Computed values

r²SCAN run on Heusler LiNi2Ge (space group Fm-3m) finished: r2SCAN resistivity of a square wire of width 8 nm at room temperature = 20.5 uOhm cm
r²SCAN run on orthorhombic LiYIn₂ (space group Cmcm) finished: r2SCAN resistivity of a square wire of width 8 nm at room temperature = 39.9 uOhm cm